Calculated properties

Compound; Symmetry; Method; Result
MnMgO3; Pnma; r2SCAN+U; "mean on-site interatomic force constant (IFC) for Mg 140 N/m; mean on-site interatomic force constant (IFC) for Mn 443 N/m; mean on-site interatomic force constant (IFC) for O 232 N/m"
MnAg6GeS8; F-43m; r2SCAN; "mean on-site interatomic force constant (IFC) for Ag 55 N/m; mean on-site interatomic force constant (IFC) for Mn 229 N/m; mean on-site interatomic force constant (IFC) for Ge 223 N/m; mean on-site interatomic force constant (IFC) for S 116 N/m"